Simulation summary

When rhombohedral NbSb₃P₆O₂₄ (R3) is calculated with r2SCAN, the electrons per atom (filled shells, Nb 4d) is 2.5, the band centre from the valence band top (filled shells, Nb 4d) is -6.10 eV, the electrons per atom (filled shells, Sb 5s) is 1.0, the band centre from the valence band top (filled shells, Sb 5s) is -8.19 eV, the electrons per atom (filled shells, Sb 5p) is 1.1 and the band centre from the valence band top (filled shells, Sb 5p) is -7.57 eV.

We ran r2SCAN+U on tetragonal NpNa₂GeO₆ (P4₂/m) and found that its electrons per atom (filled shells, Np 6d) is 1.7, its band centre from the valence band top (filled shells, Np 6d) is -3.31 eV, its electrons per atom (filled shells, Np 5f) is 3.6, its band centre from the valence band top (filled shells, Np 5f) is -1.35 eV, its electrons per atom (filled shells, Ge 4s) is 0.6 and its band centre from the valence band top (filled shells, Ge 4s) is -6.51 eV.

When rhombohedral strontium palladium fluoride (SrPdF₆) (R3̄) is calculated with r2SCAN, the electrons per atom (filled shells, Pd 4d) is 7.5, the band centre from the valence band top (filled shells, Pd 4d) is -3.29 eV, the electrons per atom (filled shells, F 2p) is 5.6 and the band centre from the valence band top (filled shells, F 2p) is -2.59 eV.

When orthorhombic cesium rubidium silver chloride (CsRbAgCl₄) (Cmcm) is calculated with r2SCAN+rVV10, the electrons per atom (filled shells, Cs 5p) is 6.0, the band centre from the Fermi level (filled shells, Cs 5p) is -6.80 eV, the electrons per atom (filled shells, Rb 4p) is 6.0, the band centre from the Fermi level (filled shells, Rb 4p) is -9.61 eV, the electrons per atom (filled shells, Ag 4d) is 9.5 and the band centre from the Fermi level (filled shells, Ag 4d) is -3.47 eV.